{"compound": "Mn2NiPtS4O16", "space_group": "C2/m", "method": "HSEsol", "magnetic moment per atom [μB/atom]": 0.42}
{"compound": "CrAl4", "space_group": "I4/m", "method": "PBEsol", "magnetic moment per atom [μB/atom]": 0.09}
{"compound": "Co4Fe4Pd3PtNi4", "space_group": "C2/m", "method": "PBEsol", "magnetic moment per atom [μB/atom]": 1.39}
{"compound": "MnNi3Ga2 (11-20) surface", "space_group": "P-3m1", "system": "8.1-Å-thick slab", "method": "vdW-DF2", "magnetic moment per atom [μB/atom]": 0.69}
{"compound": "SrFe2Se4", "space_group": "I4/m", "method": "r2SCAN", "magnetic moment per atom [μB/atom]": 0.86}
{"compound": "FePt2Zn (110) surface", "space_group": "P4/mmm", "system": "9.8-Å-thick slab", "method": "LDA", "magnetic moment per atom [μB/atom]": 0.82}
{"compound": "V4Pd (100) surface", "space_group": "Fmmm", "system": "6.1-Å-thick slab", "method": "r2SCAN", "remark": "doubtful", "magnetic moment per atom [μB/atom]": 0.39}
{"compound": "MnVFe16Pd6", "space_group": "Fmmm", "method": "r2SCAN", "remark": "doubtful", "magnetic moment per atom [μB/atom]": 2.01}
{"compound": "Pt3Ag2", "system": "(0001) film, about 12 Å thick, with Ni for the outermost Pt", "method": "PBEsol", "magnetic moment per atom [μB/atom]": 0.22}
{"compound": "V3FeMn2Ge2N2", "space_group": "Fmm2", "method": "PBEsol", "remark": "doubtful", "magnetic moment per atom [μB/atom]": 0.25}
{"compound": "PtNi2Ag3O6 (010) surface", "space_group": "C2/m", "system": "13.5-Å-thick slab", "method": "HSE06", "magnetic moment per atom [μB/atom]": 0.25}
{"compound": "Hf2CrIr", "space_group": "P4/mmm", "method": "LDA", "magnetic moment per atom [μB/atom]": 0.21}
{"compound": "Co3Ag2Cu2", "space_group": "I4mm", "system": "(100) surface, 5.3 Å film", "method": "HSE06", "magnetic moment per atom [μB/atom]": 0.90}
{"compound": "Sc3Ir2Co (010) surface", "space_group": "Cmmm", "system": "6.7-Å-thick slab", "method": "PBEsol", "remark": "doubtful", "magnetic moment per atom [μB/atom]": 0.00}
{"compound": "Pt2Ni8Ga", "space_group": "C2/m", "system": "(110) surface, 10.4 Å film", "method": "HSE06", "magnetic moment per atom [μB/atom]": 0.70}
{"compound": "YVGe", "space_group": "P4/nmm", "method": "MVS", "magnetic moment per atom [μB/atom]": 0.00}
{"compound": "RhCo2 (100) surface", "space_group": "P4/nmm", "system": "10.3-Å-thick slab", "method": "HSE06", "magnetic moment per atom [μB/atom]": 1.66}
{"compound": "IrCo2NiGa4 (10-10) surface", "space_group": "R-3m", "system": "3.6-Å-thick slab", "method": "r2SCAN+rVV10", "magnetic moment per atom [μB/atom]": 0.48}
{"compound": "Cr2Rh5 (001) surface", "space_group": "C2/c", "system": "16.9-Å-thick slab", "method": "PBEsol", "magnetic moment per atom [μB/atom]": 0.10}
{"compound": "MnS2O6F2", "space_group": "P-3", "system": "sheet, 2 layers", "method": "r2SCAN+rVV10", "magnetic moment per atom [μB/atom]": 0.45}
{"compound": "PrCoGe", "space_group": "P4/nmm", "method": "BEEF-vdW", "remark": "doubtful", "magnetic moment per atom [μB/atom]": 0.63}
{"compound": "Ir3Co4Pt", "space_group": "P4mm", "method": "HSE06", "magnetic moment per atom [μB/atom]": 1.53}
{"compound": "Ru4FeIr4", "space_group": "I4/mmm", "method": "PBEsol", "magnetic moment per atom [μB/atom]": 0.14}
{"compound": "MgNbCo2", "system": "(110) film, about 11 Å thick", "method": "LDA", "magnetic moment per atom [μB/atom]": 0.00}